Simulation summary

DFT (r2SCAN) gives Mg$_{2}$PdAl (F-43m) a density of states within about 0.2 eV of the Fermi level of 0.238 states/eV per atom and a mean Fermi velocity of 10.80 10⁵ m/s. DFT (LDA) gives CeYCo$_{4}$Si$_{4}$ (C2/m) (+2% equibiaxial strain in (001)) (remark: doubtful) a density of states within about 0.2 eV of the Fermi level of 0.871 states/eV per atom. DFT-PBE predicts that CsCl-type ruthenium aluminide has a density of states within about 0.2 eV of the Fermi level of 0.823 states/eV per atom and a mean Fermi velocity of 5.386 10⁵ m/s. rev-vdW-DF2 gives GeSi$_{3}$C$_{3}$Sn (P3m1) (under 4.5 GPa) a density of states within about 0.2 eV of the Fermi level of 0.229 states/eV per atom. DFT-PBEsol predicts that Zr$_{2}$Ti$_{2}$Si$_{3}$Ge (Pm) (under +1.5% shear between [100] and [001]) has a density of states within about 0.2 eV of the Fermi level of 0.288 states/eV per atom, an energy relative to the unstrained cell of 1.106 meV/atom and a shear stress of 1.430 GPa. DFT-PBEsol predicts that Hf$_{2}$ZrRuN$_{4}$ (Pmmm) has a density of states within about 0.2 eV of the Fermi level of 0.343 states/eV per atom. DFT-PBE predicts that NbCo$_{2}$Al (P4/mmm) has a density of states within about 0.2 eV of the Fermi level of 0.753 states/eV per atom, a mean Fermi velocity of 3.707 10⁵ m/s, a shear modulus (Hill average) of 91.43 GPa, a Young's modulus (Hill average) of 236.9 GPa, an elastic constant C11 of 301.6 GPa and an elastic constant C12 of 131.0 GPa. DFT-PBE gives TaGe$_{2}$ (tantalum digermanide) (P6$_{2}$22) a density of states within about 0.2 eV of the Fermi level of 0.375 states/eV per atom. DFT (r2SCAN) gives Ba$_{2}$FeNbO$_{6}$ (barium iron niobate) (Amm2) (+1.6% equibiaxial strain in (001)) a density of states within about 0.2 eV of the Fermi level of 0.136 states/eV per atom, a spin polarisation near the Fermi level of -66.39 % and a largest spin moment on one atom of 3.982 μB. DFT-PBEsol predicts that YMg$_{3}$ (Fm-3m) (under 3 GPa) has a density of states within about 0.2 eV of the Fermi level of 0.441 states/eV per atom and a mean Fermi velocity of 6.446 10⁵ m/s. r2SCAN+D3(BJ) gives bcc indium (remark: doubtful: the k-mesh, or the interpolation on it, may be too coarse) a density of states within about 0.2 eV of the Fermi level of 0.430 states/eV per atom and a mean Fermi velocity of 16.30 10⁵ m/s. DFT-PBE gives CoNi3Si4 (R3) a density of states within about 0.2 eV of the Fermi level of 0.310 states/eV per atom. DFT (LDA) predicts that δ-AuSn (P6$_{3}$/mmc) has a density of states within about 0.2 eV of the Fermi level of 0.329 states/eV per atom and a mean Fermi velocity of 11.38 10⁵ m/s. DFT-PBEsol gives PdNiSi (P3m1) (+1.5% axial strain in the [1-100] direction) a density of states within about 0.2 eV of the Fermi level of 0.507 states/eV per atom, an energy relative to the unstrained cell of 0.830 meV/atom and a uniaxial stress, positive in tension of 1.070 GPa. DFT (r2SCAN) predicts that NiZnSn$_{8}$ (C222) has a density of states within about 0.2 eV of the Fermi level of 0.458 states/eV per atom. DFT-PBE predicts that SrPd$_{2}$As$_{2}$ (P4/nmm) has a density of states within about 0.2 eV of the Fermi level of 0.493 states/eV per atom. DFT (LDA) predicts that CoNiSi$_{2}$ (Pmn2$_{1}$) (under +1.12% shear between [001] and [010]) has a density of states within about 0.2 eV of the Fermi level of 0.322 states/eV per atom, an energy relative to the unstrained cell of 0.726 meV/atom and a shear stress of 1.828 GPa. DFT-PBEsol gives Tl$_{2}$Ga$_{2}$SbBi$_{3}$ (Pm) a density of states within about 0.2 eV of the Fermi level of 0.482 states/eV per atom. rev-vdW-DF2 predicts that fcc hafnium has a density of states within about 0.2 eV of the Fermi level of 1.465 states/eV per atom, a mean Fermi velocity of 4.568 10⁵ m/s, a shear modulus (Hill average) of 48.38 GPa, a Young's modulus (Hill average) of 125.7 GPa, an elastic constant C11 of 142.4 GPa and an elastic constant C12 of 85.24 GPa. Measurements on Hf (P63/mmc) find a Young's modulus of 137 GPa (polycrystal, 298 K). Measurements on Hf (hcp, P63/mmc) find a shear modulus of 56 GPa. r2SCAN+rVV10 predicts that GeSe (P63/mmc) has a density of states within about 0.2 eV of the Fermi level of 0.131 states/eV per atom. PW91 predicts that Ag$_{3}$Sb (Pm-3m) (under 15 GPa) has a density of states within about 0.2 eV of the Fermi level of 0.267 states/eV per atom. DFT-PBEsol gives TiWSi (P3m1) a density of states within about 0.2 eV of the Fermi level of 0.597 states/eV per atom, a mean Fermi velocity of 2.152 10⁵ m/s, a Drude plasma energy (mean over directions) of 2.134 eV, a Drude plasma energy (in the basal plane) of 2.009 eV, a Drude plasma energy (along c) of 2.362 eV and a resistivity times mean free path, ρλ (mean over directions) of 31.74 10⁻¹⁶ Ω m². DFT-PBEsol predicts that NbSiC$_{2}$ (P3m1) has a density of states within about 0.2 eV of the Fermi level of 0.590 states/eV per atom, a mean Fermi velocity of 3.031 10⁵ m/s, a shear modulus (Hill average) of 87.59 GPa, a Young's modulus (Hill average) of 229.2 GPa, an elastic constant C11 of 349.6 GPa and an elastic constant C12 of 126.7 GPa. DFT (LDA) predicts that rock salt tin antimonide (Fm-3m) (+1% axial strain in the [001] direction) has a density of states within about 0.2 eV of the Fermi level of 0.441 states/eV per atom, a mean Fermi velocity of 13.63 10⁵ m/s, an energy relative to the unstrained cell of 1.087 meV/atom and a uniaxial stress, positive in tension of 1.400 GPa.